Calculated properties

| Compound | Space group | Theory | Remark | Result |
|---|---|---|---|---|
| CuPt-ordered GaAlAs₂ | - | HSE06 | - | birefringence at 248 nm from the HSE06 band structure 0.190; HSE06 refractive index at 248 nm 3.93 |
| monoclinic silver(I) sulfite (Ag₂SO₃) | P2₁/c, #14 | r2SCAN | without LO-TO splitting | highest-frequency Γ mode without LO–TO splitting 1013 cm-1 |
| rhombohedral Ra₃Cr₂S₆ | R-3c, #167 | Boltzmann equation in r2SCAN | without scattering by spins | r2SCAN anisotropy ratio (max/min) of the lattice thermal conductivity κL at 300 K 1.9; r2SCAN phonon thermal conductivity κph in the direction of poorest heat conduction at 300 K 1.50 W m-1 K-1; mean κ_lat at T = 300 K obtained by solving the phonon Boltzmann equation with r2SCAN force constants 1.95 W m-1 K-1 |
| cubic HfTi₃N₄ | Pm-3m, #221 | r2SCAN, at 300 K with vibrations | - | mean atomic volume at T = 300 K (r²SCAN, lattice vibrations included) 10.23 A^3/atom |
| LuPdSn | P-62m | PBEsol | - | net spin moment 0.0 Bohr magnetons per atom |
| hexagonal K₆PbSe₄ | P6₃mc, #186 | r2SCAN | - | G-modulus 5 GPa; modulus of elasticity 14 GPa |
| ThRe2Al10 | Cmcm | r2SCAN, from the Fermi surface | - | average Drude plasma frequency 2.24 eV |
| hexagonal yttrium indate | P6₃cm, #185 | r2SCAN+rVV10 | - | splitting between the lowest and next conduction bands at the conduction band minimum 1.11 eV; minimum splitting between the top two valence bands near the VBM 0.00 eV; smallest principal effective mass of holes 1.49 m_0; maximum eigenvalue of the hole effective-mass tensor 3.68 m_0; magnitude of the exchange splitting of the valence band edge 0.00 eV; vertical energy spacing from the valence band edge to the next band below 0.11 eV |
| orthorhombic Nb₂Sb₂₄O₄₁(101) slab | P222, #16 | r2SCAN | perhaps lowered by a distortion | surface energy per unit area 0.3 J m⁻² |
| orthorhombic InAlN₂ | Pmc2₁, #26 | a thermal average over PBEsol's bands (fitted to HSE06's) | - | electron conductivity effective mass (HSE06) 0.229 m_0 |
| Pd21Ge8 | I41/a | r2SCAN+rVV10 | - | volume per atom 15 A^3/atom |
| orthorhombic Cd₄Te₃Se | Pmm2, #25 | HSE06 | - | calculated bandgap 1.4 eV |
| orthorhombic Hf₃ZnN | Cmcm, #63 | r2SCAN+rVV10 | - | calculated bandgap 0.0 eV |
| Ca3Au2Bi | P-3m1 | r2SCAN+rVV10 | - | G-modulus 21 GPa; modulus of elasticity 54 GPa |
| rhombohedral LiLa₂FeO₆ | R-3, #148 | derived from displacements and Berry phases for the dielectric response (r2SCAN) | - | lowest polar phonon frequency 139 cm-1 |
| monoclinic MnIr₂ | Cm, #8 | r2SCAN+rVV10 | - | formation energy -0.3 eV atom⁻¹ |